{"compound": "GaxIr1−xAs (x = 0.733)", "space_group": "No. 216", "system": "random substitutional alloy", "method": "r2SCAN", "formation energy [eV/atom]": -0.24}
{"compound": "ZrTaSi", "space_group": "No. 140", "system": "random substitutional alloy", "method": "r2SCAN", "mixing energy [meV/atom]": 29.8, "interaction parameter [eV per shared site]": 0.179, "net spin moment [μB/atom]": 0.00, "density [g/cm³]": 9.49, "volume above Vegard's law [%]": -0.8}